{"formula": "thermal ALD of Ru on Ru(0001) from Ru(cod)(CO)3, then O3, then H2", "case": "doses: 10 Pa for 2 s then 100 Pa for 10 s then 100 Pa for 10 s, with 5 s purges, cod: 1,5-cyclooctadiene", "xc": "a mean-field microkinetic model on rev-vdW-DF2 (worse than guessing on published processes)", "remark": "this model missed its lab check; the model has no sink for the precursor's carbon, so any that stays limits growth; no growth of Ru, with solid C favoured; that may be false, as this functional puts deposition too far uphill", "net growth per cycle (GPC) of Ru at 200 °C [atoms/nm²]": 0.00}